- reaction Co(Me-amd)2(g) + AlI3(g) → CoAl(s) + 2 CH3CN(g) + 2 HCN(g) + H2(g) + 3/2 I2(g) + 2 CH4(g), Me-amd: N,N'-dimethylacetamidinate: r²SCAN+rVV10//rev-vdW-DF2 (remark: this method missed its lab check, putting depositions too far uphill) free energy change of the reaction at 200 °C, 1 bar of each gas 0.04 eV
- reaction Ni(PF3)4(g) + SiH3CH3(g) → NiSi(s) + 4 PF3(g) + H2(g) + CH4(g): r²SCAN+rVV10//rev-vdW-DF2 (remark: this method missed its lab check, putting depositions too far uphill) free energy change of the reaction at 200 °C, 1 bar of each gas -1.74 eV, free energy change of the reaction at 300 °C, 1 bar of each gas -2.31 eV, free energy change of the reaction at 400 °C, 1 bar of each gas -2.87 eV